DFT results

Compound & Space group & System & Method & Mean transverse strain [%] \\
\hline
TaNbSi₃C₅ & P3m1, No. 156 & -2% strain applied along the [1-100] axis & r²SCAN & 0.434 \\
AlB2-type YSi₂ & - & +2% strain applied along the [0001] axis & r²SCAN & -0.393 \\
Ni₆AlTe₂ & I4mm, No. 107 & +1.5% strain applied along the [001] axis & r²SCAN & -0.616 \\
CrAu₂ & I4/mmm, No. 139 & -1.2% strain applied along the [001] axis & GGA-PBEsol & 0.481 \\
ordered Ba₀.₇₅Sr₀.₂₅Mg & P4/mmm, No. 123 & +1.5% strain applied along the [001] axis & r²SCAN & -0.631 \\
V₅CoSi₂ & P-4m2, No. 115 & +2.4% strain applied along the [110] axis & r²SCAN & -0.544 \\
V₆Ru₇ & R-3m, No. 166 & +0.75% strain applied along the [0001] axis & r²SCAN & -0.273 \\
Ru₂RhNi₂Ga₅ & R-3m, No. 166 & +1% strain applied along the [0001] axis & r²SCAN & -0.294 \\
Y3NiZn2Al3 & P-62m & +1% uniaxial strain along [0001] & r²SCAN & -0.411 \\
ErIrSi₃ & I4mm, No. 107 & +0.8% strain applied along the [001] axis & GGA-PBEsol & -0.281 \\
NbW₃Se₆Te₂ & P-6m2, No. 187 & -1.6% strain applied along the [1-100] axis & r2SCAN+D3(BJ) & 0.576 \\
ordered Na₀.₅Li₀.₅BC & P-6m2, No. 187 & +3% strain applied along the [0001] axis & r²SCAN & 0.007 \\